Simulation summary

Within PBEsol ΔSCF on HSE06 geometries, an Al atom (bonded to 3 O at 1.74 to 1.81 Å and 1 Al at 2.69 Å; 1.5 Å from the defect's centre; 0.9 Å into the amorphous Al2O3 from the interface) at an O vacancy (charge 0; 1.9 Å into the amorphous Al2O3 from the interface) in a stack of Al₂O₃ (amorphous) on In₂O₃(001) (bixbyite) (remark: atoms' shifts narrowly missed their lab check; one small model of the interface; the frozen core made Al's shifts 12% off in test molecules) is found to have a defect-induced shift in the Al 2p binding energy of the same atom of -0.72 eV, an initial-state contribution to the Al 2p core-level shift relative to the same atom without the defect of 0.00 eV and a final-state component of the Al 2p CLS vs. the same atom in the defect-free cell of -0.72 eV.
Within HISS, a nearest-neighbor V_{N}–Hf_{Al} pair in wurtzite AlN (net spin 2 μB at charge 0 and 1 μB at charge -1) (remark: such values missed their lab check) is found to have a photon energy of vertical emission on electron capture at charge 0, if radiative of 1.03 eV, an optical ionization energy (vertical) for electron detrapping from charge -1 of 2.50 eV, an E_em for hole capture at q = -1 (vertical, if radiative) of 4.11 eV and an optical ionization energy (vertical) for hole detrapping from charge 0 of 5.59 eV.
Within r²SCAN+rVV10, wurtzite Zn0.67Mg0.33O with Sr on 16.7% of the cation sites (stress-free, one quasi-random Zn24Mg16Sr8O48 cell, uniform polarization reversal through the layered hexagonal structure) (remark: not checked against measurements) is found to have a polarization switching barrier of 64.5 meV per formula unit, an energy of the switched state relative to the initial state, with the dopant sites unchanged of -5.5 meV per formula unit and a ferroelectric polarization P_s along c, half of the total reversal 2P_s of 71.5 μC/cm2.
the aqueous-phase reaction of F⁻ with the gallium silicate model cluster SiF₃–OGa(OH)₂(H₂O) that breaks the Si–O bond (3 further explicit waters, etchant at 1 mol/L, associative path) was studied in ωB97M-V/SMD//B3LYP-D4 (remark: this method missed its lab check; the metal has fewer neighbors than in many solids, so may react far more easily than its film; the metal may hold too few waters; forms with a further bridge, which can be much lower, were left out), where its Gibbs free energy barrier at 25 °C (largest rise from the reactants or any preceding minimum) equals 31.8 kJ/mol and its log10 of the reaction rate per bond in 1/s from the Eyring equation at 25 °C with 1 M etchant equals 7.2.
Within HSE06 on r²SCAN geometries, the recoil ejection of SiBr3 from the surface of (100) silicon substrate, originally bare with buckled dimers in a p(2×2) pattern, that has taken up 8.5 × 10¹⁴ Br atoms cm⁻² (kick along the outward normal to the group SiBr3 as a whole, which has 1 Si-Si bond to the surface and whose Si lies 1.48 Å below the highest atom, 1.18 nm² cell at 0 K) (remark: the same calculation in r2SCAN missed its lab check on differences between elements' cohesive energies) is found to have an unrelaxed binding energy of SiBr₃ (cost of removal as a neutral unit, all atoms fixed) of 2.22 eV.
The complex of substitutional Ti_Al with off-centre F_Al in Al (Fm3̄m) (108-site supercell, 3.61 Å apart, on lattice sites 4.88 Å apart, sharing 2 host neighbours, F beside 3 Al) was studied in PBEsol on rescaled r²SCAN geometries (remark: the same calculation in r2SCAN missed its lab check on indium's pairs in Cu and Ag; may include binding to the vacancy beside F; the interaction reaches far, so further shells and periodic images may matter; may not be converged with the k-mesh), where its binding energy (positive for attraction) equals 0.063 eV.
Within RPBE, V_O near the interface of orthorhombic HfO₂ with its (100) face on amorphous SiO₂ (1.8 Å into the orthorhombic HfO2 from interface 1, total charge 0, reaction: the O vacancy + H2 → 2 H on its cations) (remark: one path at one site in one model; an end point may not be fully relaxed; more than one step, with one saddle converged; not checked against measurements) is found to have a ΔE‡ (forward) of 0.54 eV.
Within ωB97M-V/SMD//B3LYP-D4, the second intermediate in the aqueous cleavage of the Si-O bond of Si(OSiH3)F2-OSiH3 (a cluster model of SiO2) by HF2⁻ (no further explicit waters, etchant at 1 mol/L, associative path; at this point: adduct) is found to have a Wiberg bond order (WBO) of the silicon–oxygen bond to the leaving group of 0.55, an IAO net charge q(Si) of the central atom of 1.98 e and an IAO partial charge of the leaving oxygen atom of -1.03 e.
Within r²SCAN, a Ga atom (bonded to 4 O; 3.25 Å from the defect) at interstitial H (charge -1; as H on metal; nearest metals Ga at 1.5 Å, Ga at 3.0 Å, Ga at 3.0 Å, Ga at 3.2 Å and Ga at 3.3 Å) in a-InGaO (In:Ga = 1:5) (remark: not checked against measurements; a learned potential made the glass; usually not the lowest form at this charge; without the cell's charged background, about 0.2 eV higher per unit of positive charge; with the core hole its sign may differ) is found to have an initial-state Ga 1s core-level shift (CLS) from the mean Ga binding energy in the defect-free film of 0.46 eV and a ΔE_B(Ga 1s, initial state) with respect to the same site in the defect-free cell of 0.08 eV.
trisilylamine adsorbed on amorphous HfO2 with 6.7 F per nm² (coverage 0.84 per nm², intact) was studied in rev-vdW-DF2//r²SCAN+rVV10 (remark: not checked against measurements; one small patch, and a learned potential made the glass; the surface is metastable, as it has a lower form), where its adsorption energy (negative if bound) equals -0.87 eV.
Within GGA-PBEsol, molybdenum atoms randomly occupying ruthenium lattice sites in Ru (P6₃/mmc) (6.2 per 100 lattice sites) is found to have a ρ_calc of 12.5 g/cm^3 and a (V − V_perfect)/V_perfect at equal number of lattice sites (uncertainty ≥ 0.5 pp) of 0.9 %.
Within r²SCAN, V_OH defect (one H inside an O vacancy) in a-In-Ga-Mg-O with In:Ga:Mg = 1:1:1 (remark: a learned potential made the glass; not checked against measurements) is found to have a site-to-site spread (SD) of the lowest single-jump barrier, metal-site H to OH, q = +1 of 0.26 eV and a spread (1σ) over sites in the smallest single-hop diffusion barrier of H among the cations, charge state +1 of 0.68 eV.
Within DD-PBE0 on HSE06 geometries, a nearest-neighbor Hᵢ–In_{Sn} pair in cassiterite (SnO₂) (charge +1, spin 1/2, about C1 symmetry, nucleus: Sn with 6 O at 2.05 to 2.08 Å, 4.8 Å from the atom with the most spin) (remark: the isotropic part lacks core polarization) is found to have a Fermi contact term of the ¹¹⁹Sn hyperfine interaction of 15.3 MHz and a ¹¹⁹Sn dipolar hyperfine coupling T (A∥ = a_iso + 2T) of -0.90 MHz.
Within r²SCAN+rVV10, polar orthorhombic (Pca21) ZrO2 with La on 6.25% of the cation sites and compensating vacancies on 1.56% of the O sites ((001) film at -2% biaxial strain, one quasi-random Zr30La2O63 cell, uniform polarization reversal with oxygen crossing the cation planes, through Pbcm) is found to have a cell volume per cation at the saddle point of 33.37 Å³ and a calculated energy band gap (at the transition state) of 3.77 eV.
Within optB88-vdW//rev-vdW-DF2, SiHCl₂ adsorbed on Si-terminated RhSi(011) (MnP type, axes b < a < c) carrying 8.8 preadsorbed Cl per nm² (1.58 nm² cell) (remark: the same calculation in rev-vdW-DF2 missed its lab check on clean surfaces; the layer rearranges into a higher form than its reference, and a lower one may exist; an adsorbed state may be short-lived) is found to have a ΔE_form with HCl, SiH₄ and H₂ gases as the energy reference of -1.87 eV and a ΔE_ads relative to the clean surface (positive = weaker adsorption) of 1.15 eV.
The etch step (*Ge)2(*GeH)Ge(NH2) + HF(g) → (*Ge)2GeF(NH2) + *GeH2 (HF breaking the Ge-Ge dimer bond) on hydrogen-passivated Ge(100)-2×1 surface with one hydrogen atom on each dimer atom (1.28 nm² cell) was studied in r²SCAN+rVV10 (remark: its k-points omit Γ, so the gap may be too wide), where its highest occupied level of the slab relative to the vacuum level before reaction equals -4.74 eV and its lowest unoccupied level of the slab relative to the vacuum level before reaction equals -3.35 eV.
Within HSE06 on r²SCAN geometries, a Zn atom (bonded to 4 O; 3.84 Å from the defect) at an O vacancy holding one H (charge +1; as H on metal; the missing O was bonded to 3 In and 1 Zn; nearest metals In at 2.1 Å, In at 2.2 Å, In at 2.6 Å, Zn at 3.3 Å and In at 3.4 Å) in a-InZnO (In:Zn = 5:1) (remark: such values missed their lab check; a learned potential made the glass) is found to have a zinc-67 quadrupolar coupling C_Q of 25.1 MHz.
Within RPBE//rev-vdW-DF2, the reaction CH3CHCHC* → CH3CCHC* + H* on Co/Si-terminated CoSi2(110) is found to have a reaction barrier measured from the adsorbed reactant of 0.74 eV.
Within LDA on rescaled PBEsol geometries, the step along [0001] on the (10-10) surface of Co (P63/mmc) (unreconstructed, terrace ending in a close pair of planes, one layer high, from the vicinal (3-1-20) surface with terraces 6.1 Å wide, lowest-energy edge termination in PBEsol, whose least coordinated atom is Co with 7 neighbours) (remark: the same calculation in r2SCAN+rVV10 missed its lab check) is found to have a step formation energy E_step per unit cell along the step of 708 meV and a step formation energy β per unit length of 180.7 meV/Å.
gaseous Pt(CO)3(PH3) (name: tricarbonyl(phosphine)platinum) was studied in G0W0@ωB97X-D3(BJ)//ωB97X-D3(BJ) (remark: not checked against measurements), where its binding energy of occupied level 1, counted from the highest, with levels of like energy grouped equals 8.3 eV, its binding energy of occupied level 2, counted from the highest, with levels of like energy grouped equals 8.7 eV, its binding energy of occupied level 3, counted from the highest, with levels of like energy grouped equals 10.7 eV, its binding energy of occupied level 4, counted from the highest, with levels of like energy grouped equals 13.2 eV, its binding energy of occupied level 5, counted from the highest, with levels of like energy grouped equals 14.5 eV and its binding energy of occupied level 6, counted from the highest, with levels of like energy grouped equals 15.8 eV.
Within r²SCAN on HSE06 geometries, Au_{C} in diamond (C) (charge +2, spin 1/2, about C3v symmetry, nucleus: C with 4 C at 1.53 to 1.57 Å, 2.56 Å from the atom with the most spin, mean of 6 alike) (remark: in a test radical the isotropic part was over 25% off the all-electron value) is found to have a ¹³C Fermi contact term a of 6.11 MHz and a b(¹³C) (where A∥ = a + 2b) of 1.28 MHz.
Zn2SnO4 (P4122) with In on 12.5% of the Zn sites (3.1×10²¹ cm⁻³) (periodic array of neutral dopants, site beside 4 O, at the undoped r2SCAN lattice, site symmetry 2, no spin-orbit coupling) was studied in TASK on r²SCAN geometries (remark: the same calculation in HSE06 missed its lab check; another form is close in energy, and other methods may prefer it; the Fermi level is uncertain), where its E_F relative to the VB edge equals 4.322 eV and its upward shift of the absorption onset energy equals 1.428 eV.
the reaction Ir(hfac)(CO)2(g) + 10 H2O(g) → Ir(s) + 7 CO2(g) + 15/2 H2(g) + 6 HF(g) (hfac: hexafluoroacetylacetonate) was studied in r²SCAN+rVV10//rev-vdW-DF2 (remark: this method missed its lab check, putting depositions too far uphill), where its ΔE_elec of reaction equals 0.75 eV, its reaction Gibbs energy at 200 °C with all gaseous species at partial pressures of 1 bar equals -6.39 eV, its reaction Gibbs energy at 300 °C with all gaseous species at partial pressures of 1 bar equals -7.54 eV and its reaction Gibbs energy at 400 °C with all gaseous species at partial pressures of 1 bar equals -8.73 eV.
Within HSE06 on r²SCAN geometries, an H atom (of a hydroxyl; nearest O at 1.002 and 1.68 Å; its O has Zn at 2.01 Å (which has 4 O), Zn at 2.05 Å (4 O), Zn at 2.16 Å (4 O)) at interstitial H (charge +1; as a hydroxyl; nearest metals Zn at 2.3 Å, Zn at 2.3 Å, Zn at 2.4 Å, Zn at 2.6 Å and Zn at 2.9 Å) in amorphous Ga-Zn oxide (Ga:Zn = 1:5) (remark: such values missed their lab check, which had only other elements; a learned potential made the glass) is found to have a ²H quadrupolar coupling constant (C_Q) of 0.187 MHz and an asymmetry parameter of the nuclear quadrupole interaction of 0.01.
Within transition-state theory on rev-vdW-DF2 with r²SCAN+rVV10's prefactor, a single Pt adatom on monolayer WS2 (remark: the same calculation in r2SCAN+rVV10 missed its lab check on barriers) is found to have a single-path hopping rate in the most favourable direction at 25 °C of 23000 s⁻¹, a single-path hopping rate in the most favourable direction at 100 °C of 1.1e+06 s⁻¹, a single-path hopping rate in the most favourable direction at 250 °C of 9.6e+07 s⁻¹ and a single-path hopping rate in the most favourable direction at 400 °C of 1.1e+09 s⁻¹.
An In atom (bonded to 5 O; to 6 O without the defect; 3.12 Å from the defect) at interstitial H (charge -1; as a hydroxyl; nearest metals In at 2.5 Å, In at 2.6 Å, In at 2.6 Å, Ga at 2.7 Å and Zn at 3.0 Å) in amorphous In-Ga-Zn oxide (In:Ga:Zn = 5:1:3) was studied in HSE06 on r²SCAN geometries (remark: such values missed their lab check, which had only other elements; a learned potential made the glass; it may ionize in a larger cell; metals trap two of the electrons, and in HSE06 such forms are almost never as stable as charge +1; the sign means little, as η is near 1), where its ¹¹⁵In nuclear quadrupole coupling constant (C_Q) equals -208 MHz.
A nearest-neighbor Sn_{Si}–Al_{Si} pair in alpha-quartz SiO₂ (net spin 1 μB at charge 0 and 0 μB at charge -1) was studied in HISS + one-dimensional multiphonon theory with HSE06 coupling (remark: the pair isn't bound at some charges; from an extrapolated curve; near or past the s-wave limit, so it only shows fast capture; depends on where the coupling is taken; such values missed their lab check badly, and real capture can be far faster), where its hole capture cross-section σ_p at room temperature via direct multiphonon emission, defect charge q = -1 before capture equals 1.3e-13 cm².
A surface Si atom (bonded to 3 N, and to N of the adsorbate; 0.3 Å below the adsorbate-free surface's top heavy atom) beside reacted SiMe3(NHSiMe3) (split into C5H16NSi2 (on N and Si) and CH3 (on Si)) on bare β-Si₃N₄ (0001) surface (coverage 0.67 per nm²) was studied in PBEsol ΔSCF on r²SCAN+rVV10 geometries (remark: its lab check passed, but had no case like this; the surface is metastable, as it has a lower form; other products may be lower), where its Si 2p3/2 core ionization energy (relative to the vacuum level of the surface with no adsorbate, calibrated using one experimental peak) equals 106.79 eV and its ΔBE(Si 2p3/2) vs. the substrate peak equals 0.06 eV.
h-BN-like ZnO with 2.08% Si and 2.08% compensating vacancies on the cation sublattice, constrained to be planar (stress-free, one quasi-random Zn46SiO48 cell) was studied in r²SCAN+rVV10, where its average volume per cation equals 22.29 Å³ and its c/a equals 1.299.
Within r²SCAN+rVV10, a short-circuited metal/ferroelectric/metal stack of wurtzite Al₀.₆₇Sc₀.₃₃N (0001) on Mo(110), topped by W(110) (8 cation planes thick, ordered alloy with zigzag chains of the rarer cation, bcc Mo and bcc W strained to fit the film, abrupt single-domain model, polarized away from the top interface) (remark: not checked against measurements) is found to have a zero-field out-of-plane polarisation of the structure at the film centre, referenced to the layered hexagonal structure of 109.0 μC/cm2, a mid-film electric displacement of 110.3 μC/cm2, a through-thickness strain in the middle of the film relative to bulk strained to the same in-plane lattice of 0.3 % and an average out-of-plane polar displacement of cations relative to anions in the bulk of 0.50 angstrom.
a free-standing Hf₀.₅Zr₀.₅O₂ slab (parent phase: polar orthorhombic Pca21, orientation: (111), cation layers: 6) (polar axis c, Hf and Zr in alternate planes, with 1 × (OH⁻ added on the positive face and H⁺ added on the negative face), doped with 1 Ge for Hf per 45 Å² cell, dopants in the middle layers) was studied in r²SCAN+rVV10 (remark: not checked against measurements), where its mean effective coordination number (ECoN) of Ge equals 5.4, its average length of the bonds formed by germanium equals 1.920 angstrom, its average net Bader charge per Ge atom equals 2.48 e and its average change in bond vectors far from the dopants equals 0.01 angstrom.
the conversion of adsorbed Mo(NH₃)Br to adsorbed Mo(HBr)(NH₂) on Mo/N-terminated β-Mo₂N(001) was studied in rev-vdW-DF2 (remark: this method missed its lab check; the path's real top is probably higher; only an estimate, as no saddle converged), where its reaction barrier measured from the adsorbed reactant equals 2.59 eV.